{"formula": "orthorhombic (Pca2_1) Hf0.5Zr0.5O2(001) ferroelectric capacitor with Mo(110) electrodes at zero bias", "case": "8 cation planes thick, ordered alloy, bcc Mo strained to fit the film, abrupt single-domain model, polarization counted from cubic fluorite, with Zn in place of all the outermost cations and 1 O removed for each outermost cation at its top interface, polarized toward the top interface", "xc": "r2SCAN+rVV10", "remark": "not checked against measurements; the film became distorted at an interface", "out-of-plane electric field in the film (negative if it opposes the polarization) [MV/cm]": 0.3}
{"formula": "IrO2/o-Hf0.5Zr0.5O2/IrO2 stack in short circuit ((001)-oriented Pca2_1 film, O-terminated (100) electrodes)", "case": "8 cation planes thick, ordered alloy, rutile IrO2 strained to fit the film, abrupt single-domain model, polarization counted from cubic fluorite, with 1 O added for each outermost cation at its top interface, polarized away from the top interface", "xc": "RPBE on r2SCAN+rVV10 geometries", "remark": "not checked against measurements; the film became distorted at an interface", "out-of-plane electric field in the film (negative if it opposes the polarization) [MV/cm]": -10.6}
{"formula": "a shorted capacitor of polar (Pca21) Hf0.5Zr0.5O2 (001) between W(110) electrodes", "case": "8 cation planes thick, ordered alloy, bcc W strained to fit the film, abrupt single-domain model, polarization counted from cubic fluorite, with Nb in place of the metal of the electrode's first plane at its top interface, polarized away from the top interface", "xc": "RPBE on r2SCAN+rVV10 geometries", "remark": "not checked against measurements", "out-of-plane electric field in the film (negative if it opposes the polarization) [MV/cm]": 4.6}
{"formula": "a shorted capacitor of polar (Pca21) Hf0.5Zr0.5O2 (001) between Ti-ended TiN(111) electrodes", "case": "8 cation planes thick, ordered alloy, rock-salt TiN strained to fit the film, abrupt single-domain model, polarization counted from cubic fluorite, with Hf in place of all the outermost cations at its top interface, polarized away from the top interface", "xc": "TASK on r2SCAN+rVV10 geometries", "remark": "not checked against measurements; the film became distorted at an interface", "out-of-plane electric field in the film (negative if it opposes the polarization) [MV/cm]": -3.1}
{"formula": "parallel-plate capacitor of wurtzite-type Al0.67Sc0.33N(0001) with both Mo(110) plates grounded", "case": "8 cation planes thick, ordered alloy with zigzag chains of the rarer cation, bcc Mo strained to fit the film, single domain, with Mg in place of all the outermost cations at its top interface, polarized away from the top interface", "xc": "r2SCAN+rVV10", "remark": "not checked against measurements", "out-of-plane electric field in the film (negative if it opposes the polarization) [MV/cm]": -2.0}
{"formula": "wurtzite-structured Al0.75Y0.25N(0001) thin film with hafnium (0001) top and bottom electrodes shorted together", "case": "monodomain film with 8 cation planes, chemically ordered with the minority cation in zigzag chains, lattice mismatch taken up by straining the hcp Hf", "xc": "LDA on r2SCAN+rVV10 geometries", "remark": "not checked against measurements; the electrode is strained by up to 5.0%; an interface reacted; a band edge may be pinned at the Fermi level", "out-of-plane electric field in the film (negative if it opposes the polarization) [MV/cm]": 3.1}
{"formula": "a shorted capacitor of polar (Pca21) ZrO2 (001) between Ti-ended TiN(111) electrodes", "case": "8 cation planes thick, rock-salt TiN strained to fit the film, abrupt single-domain model, polarization counted from cubic fluorite, with 1 O added for each outermost cation at its top interface, polarized toward the top interface", "xc": "PBEsol on r2SCAN+rVV10 geometries", "remark": "not checked against measurements", "out-of-plane electric field in the film (negative if it opposes the polarization) [MV/cm]": 1.2}
{"formula": "orthorhombic (Pca2_1) HfO2(001) ferroelectric capacitor with Mo(110) electrodes at zero bias", "case": "8 cation planes thick, bcc Mo strained to fit the film, abrupt single-domain model, polarization counted from cubic fluorite, with 1/2 O removed and 1/2 N added for each outermost cation at its top interface, polarized away from the top interface", "xc": "PBEsol on r2SCAN+rVV10 geometries", "remark": "not checked against measurements", "out-of-plane electric field in the film (negative if it opposes the polarization) [MV/cm]": 1.5}